DFT results

[DFT (r2SCAN)] rhombohedral KAgF2 (R-3m): V/N = 17 A^3/atom
[PBEsol interface line-up with HSE06 oxide band edges] TiN on 2.4 nm HfO2 and 0.7 nm SiO2, cap plane with 1 Al and 2 Zr, oxygen plane with 3 vacant, contact plane with 4 vacant, second plane with 2 O: WF_eff = 4.05 eV
[r²SCAN+rVV10] orthorhombic Sr2SiSe4 (Pnma): V/N = 31 A^3/atom
[VASP (PBEsol)] CuGaSe2 with 10^15 beryllium dopant atoms per cubic centimetre, synthesized at 350 °C with the anion share set to 1 and the copper share to 0.9: acceptor level EA = 0.0408 eV
[DFT (r2SCAN)] orthorhombic PdAg5Cd (Imm2): magnetic moment = 0.0 Bohr magnetons per atom
[DFT (r2SCAN)] NiSi3As (P-3m1): V/N = 17 A^3/atom
[our DFT code (PBEsol)] Si: silicon with 2 O and 1 S added, and 1 Si removed, in charge state +2, structure d380cc: energy relative to the initial configuration = -1.37 eV
[VASP (PBEsol with hybrid band edges)] beryllium-doped GaAs with a dopant concentration of 10^18.02 cm⁻³, grown at 800 °C and anion share 0.35: log10 of the p-type carrier density in 1/cm³ = 17.98, log10 of the number of compensating elementary charges per cm³ = 13.47, base-10 logarithm of the equilibrium solubility in cm⁻³ = 19.78, μ − μ_sat = -0.758 eV
[r²SCAN+U] monoclinic LiMn2O4 (P2/m): maximum local magnetic moment = 3.26 μ_B, saturation magnetisation μ_0M_s = 0.00 T, energy gain of the FM state over the most stable alternative spin configuration = -26 meV per magnetic atom
[VASP (PBEsol)] GaP co-doped with 10^17.5 cm⁻³ Zn and 10^17.3 cm⁻³ S and grown at 1000 °C with an anion share of 0.6: log10 of the p-type carrier density in 1/cm³ = 17.01, log10 of the number of compensating elementary charges per cm³ = 17.3, base-10 logarithm of the equilibrium solubility in cm⁻³ = 20.48, μ − μ_sat = -0.766 eV
[r²SCAN+rVV10] NiTaNbSe6 (R3m) (remark: the magnetic order is undecided): magnetic moment = 0.1 Bohr magnetons per atom
[DFT (r2SCAN)] trigonal Sc2AlF9 (P-3m1): ΔHf = -4.1 eV per atom
[DD-r²SCANH with spin-orbit coupling] tetragonal YPO4: calculated bandgap = 9.7 eV [experiment: band gap 8.1 eV]
[HSE06+D3] Pb2HfO6 (Pbcn): V/N = 13 A^3/atom
[B3LYP-D3(BJ) saddle energies with OrbMol vibrations in transition-state theory] SiHMeCl2, 300 °C: base-10 logarithm of the selectivity for oxide = -6.07
[DFT (PBEsol)] Mg2Zn5Ge4TeO18 (P3): V/N = 10 A^3/atom
[counterpoise-corrected MP2/CBS with CCSD(T) correction for pairs] (HF)3(H2S)(NH2F) system: percentage of the interaction energy beyond two-body terms = 35.6 %
[PET-MAD, harmonic (on a structure that the potential relaxed and DFT didn't)] tetragonal Li4OI2 (I4/mmm): lowest zone-center optical phonon frequency (MLIP, imaginary shown as negative) = 63 cm^-1, maximum phonon frequency at Γ from a machine-learned interatomic potential (no NAC) = 575 cm^-1, lowest vibrational wavenumber among modes that double the unit cell (machine-learned force field, negative when imaginary) = 27 cm^-1, imaginary soft-mode frequency from an ML potential (most negative value, 0 if none) = 0 cm^-1, upper limit of the phonon spectrum predicted by an ML potential = 643 cm^-1, MLIP-predicted mean phonon wavenumber = 243 cm^-1
[r²SCAN+rVV10] hexagonal Th2COSe (P63mc): ΔHf = -2.2 eV per atom
[r²SCAN+rVV10] cubic Cs2Sn2Se3 (I213): magnetic moment = 0.0 Bohr magnetons per atom
[hybrid DFT (HSE06)] monoclinic Ag2Au3S5 (C2/m): calculated bandgap = 1.0 eV
[DFT (r2SCAN)] Cd4OF6 (P-43m): calculated bandgap = 1.1 eV
[r²SCAN (on a learned potential's structures, which DFT didn't relax again where its forces were small, with any size correction from that potential's own relaxations)] orthorhombic Rb2MgO2 (Ibam), ion: Mg, by: vacancy, directions: 1: magnesium vacancy migration energy = 2.63 eV
[DFT (PBEsol)] (111) diamond surface with 2/3 ML H and 1/3 ML F coverage at a strain of −1.5% (remark: counted from the hydrogen-terminated face): surface stress change = 0.0505 N/m